Computed values

According to r2SCAN, Ti2V3Ni (R-3m) has an interband ε2 at 0.5 eV of 94, an interband ε2 at 0.75 eV of 82, an interband ε2 at 1 eV of 51, an interband ε2 at 1.25 eV of 47, an interband ε2 at 1.5 eV of 41 and an interband ε2 at 2 eV of 28.
At the r2SCAN level, RhAuZn6 (Fmmm) shows an interband ε2 at 3 eV of 12 and an interband ε2 at 5 eV of 7.0.
According to r2SCAN, Sr2CaPt4Sn3 (P-4m2) has an interband ε2 at 0.5 eV of 76, an interband ε2 at 0.75 eV of 47, an interband ε2 at 1 eV of 27, an interband ε2 at 1.25 eV of 22, an interband ε2 at 1.5 eV of 18 and an interband ε2 at 2 eV of 10.
At the r2SCAN level, La3Cu4Sb4O2 (I4/mmm) shows an interband ε2 at 0.5 eV of 13, an interband ε2 at 0.75 eV of 24, an interband ε2 at 1 eV of 13, an interband ε2 at 1.25 eV of 5.7, an interband ε2 at 1.5 eV of 9.3 and an interband ε2 at 2 eV of 14.
According to r2SCAN, Zr5Ge3N (P63/mcm) has an interband ε2 at 3 eV of 17 and an interband ε2 at 5 eV of 14.
According to r2SCAN, Pd6Cu2Si (P4_2/mnm) has an interband ε2 at 3 eV of 10 and an interband ε2 at 5 eV of 5.6.
At the r2SCAN level, TaNbAu (P2_1/m) shows an interband ε2 at 0.5 eV of 110, an interband ε2 at 0.75 eV of 68, an interband ε2 at 1 eV of 52, an interband ε2 at 1.25 eV of 45, an interband ε2 at 1.5 eV of 33 and an interband ε2 at 2 eV of 23.
According to r2SCAN, Ca2Ir2In3 (C2/m) has an interband ε2 at 3 eV of 12 and an interband ε2 at 5 eV of 6.0.
According to r2SCAN, Ba2Zn2In (Immm) has an interband ε2 at 0.5 eV of 27, an interband ε2 at 0.75 eV of 29, an interband ε2 at 1 eV of 28, an interband ε2 at 1.25 eV of 26, an interband ε2 at 1.5 eV of 25 and an interband ε2 at 2 eV of 14.
According to r2SCAN, La2FeAgC (P4/mmm) has an interband ε2 at 3 eV of 8.0 and an interband ε2 at 5 eV of 6.5.
According to r2SCAN, Pt9ZnAl2 (P4/mmm) has an interband ε2 at 3 eV of 14 and an interband ε2 at 5 eV of 6.0.
At the r2SCAN level, Sc2Mg2Cu3 (R-3m) shows an interband ε2 at 3 eV of 9.3 and an interband ε2 at 5 eV of 6.6.
According to r2SCAN, FeRh2Zn (P4/mmm) has an interband ε2 at 0.5 eV of 43, an interband ε2 at 0.75 eV of 42, an interband ε2 at 1 eV of 34, an interband ε2 at 1.25 eV of 39, an interband ε2 at 1.5 eV of 40 and an interband ε2 at 2 eV of 31.
At the r2SCAN level, Ti3Mn2Pt (P4/mmm) shows an interband ε2 at 0.5 eV of 46, an interband ε2 at 0.75 eV of 37, an interband ε2 at 1 eV of 41, an interband ε2 at 1.25 eV of 40, an interband ε2 at 1.5 eV of 35 and an interband ε2 at 2 eV of 32.
According to r2SCAN, TaWFe4 (F-43m) has an interband ε2 at 3 eV of 16 and an interband ε2 at 5 eV of 10.
According to r2SCAN, SrAu4Sn6 (I-42m) has an interband ε2 at 0.5 eV of 96, an interband ε2 at 0.75 eV of 75, an interband ε2 at 1 eV of 66, an interband ε2 at 1.25 eV of 48, an interband ε2 at 1.5 eV of 37 and an interband ε2 at 2 eV of 26.
At the r2SCAN level, Sc6RuIn2 (P-62m) shows an interband ε2 at 3 eV of 13 and an interband ε2 at 5 eV of 7.0.
According to r2SCAN, MgTiPdPt (F-43m) has an interband ε2 at 3 eV of 10 and an interband ε2 at 5 eV of 7.9.
At the r2SCAN level, La2CuIn7 (P4mm) shows an interband ε2 at 0.5 eV of 77, an interband ε2 at 0.75 eV of 61, an interband ε2 at 1 eV of 52, an interband ε2 at 1.25 eV of 38, an interband ε2 at 1.5 eV of 30 and an interband ε2 at 2 eV of 27.
According to r2SCAN, Ta3GaC (Cmcm) has an interband ε2 at 0.5 eV of 47, an interband ε2 at 0.75 eV of 39, an interband ε2 at 1 eV of 33, an interband ε2 at 1.25 eV of 29, an interband ε2 at 1.5 eV of 25 and an interband ε2 at 2 eV of 22.
At the r2SCAN level, Sc4Ru2Zn (R-3m) shows an interband ε2 at 0.5 eV of 41, an interband ε2 at 0.75 eV of 24, an interband ε2 at 1 eV of 30, an interband ε2 at 1.25 eV of 32, an interband ε2 at 1.5 eV of 27 and an interband ε2 at 2 eV of 22.
At the r2SCAN level, CoNi (P-3m1) shows an interband ε2 at 0.5 eV of 39, an interband ε2 at 0.75 eV of 27, an interband ε2 at 1 eV of 29, an interband ε2 at 1.25 eV of 40, an interband ε2 at 1.5 eV of 38 and an interband ε2 at 2 eV of 29.
At the r2SCAN level, MoPd3 (R-3m) shows an interband ε2 at 3 eV of 16 and an interband ε2 at 5 eV of 6.5.
According to r2SCAN, Zr12Zn3Al (P4/mmm) has an interband ε2 at 0.5 eV of 68, an interband ε2 at 0.75 eV of 61, an interband ε2 at 1 eV of 53, an interband ε2 at 1.25 eV of 45, an interband ε2 at 1.5 eV of 35 and an interband ε2 at 2 eV of 23.